Crystal, System, Functional, Remark, Result
V_O–S complex near the a-Al₂O₃/a-InGaZn₄O₇ interface, 0.2 angstroms inside the Al₂O₃ (amorphous) from interface 1, HISS, one site in one model; a metastable level in HSE06; the passivant doesn't stay bonded at the defect; includes a wider rearrangement of the stack; the same calculation in HSE06 missed its lab check, "trap energy E_T − E_V for the +6/+4 transition, with respect to the a-InGaZn₄O₇ valence band 2.20 eV"
Mg on Hf's site near the interface of amorphous HfO2 on amorphous InGaZn4O7, "0.7 Å into the amorphous HfO2 from interface 1, at a site bonded to 5 O", DFT-HSE06, one site in one model; a metastable level; involves a charge at which the stack's own anions bond to each other; not converged with the cell's size; this method missed its lab check, "trap energy E_T − E_V for the +2/+1 transition, with respect to the a-InGaZn₄O₇ valence band 1.76 eV; trap depth below the conduction band of amorphous InGaZn₄O₇, +2/+1 transition 0.71 eV; trap energy E_T − E_V for the +2/+1 transition, with respect to the a-HfO₂ valence band 1.49 eV; trap depth below the conduction band of amorphous HfO₂, +2/+1 transition 4.07 eV"